First-principles data

Formula; Space group; Case; Method; Maximum atom-resolved spin moment [μB]
CdNiCl4 (cadmium nickel chloride); C2/m, no. 12; +1.2% uniaxial strain along [010]; LDA+U; 1.679
NaLa2FeO6 (sodium lanthanum iron oxide); R-3, no. 148; +2% biaxial strain in the (11-20) plane, other dimensions held; LAK; 2.726
BeCe2As2Te; P-6m2; at 4.5 GPa; PBEsol; 0.769
EuIrIn intermetallic; Pnma, no. 62; -; PBE+U; 6.710